First-principles data

SnVS4 (space group #160), keeping the SnMoS4 lattice
functional: r2SCAN+D3(BJ)
mean NN distance: 2.479 Å
average V-site bond length (6 nearest neighbors): 2.420 Å

CuAgZnGeS4 (space group #82), strained +3.38% in shear between [110] and [001]
functional: HSE06
mean NN distance: 2.301 Å
d_min(Ag–first shell): 2.512 Å
longest Ag bond length in the first coordination shell: 2.524 Å